Computed values

Al2As2InSb [Pm, no. 6] was studied in PBEsol, where its bulk elastic modulus equals 59 GPa.
CdCsP [P-6m2, no. 187] was studied in PBEsol, where its bulk elastic modulus equals 32 GPa.
Within PET-OMAD-S (machine-learned potential), As4GaIn4Sb [I-4m2, no. 119] is found to have a bulk elastic modulus of 52 GPa.
BaGa2Pd2Sc [P-3m1, no. 164] was studied in HSE06, where its bulk elastic modulus equals 63 GPa.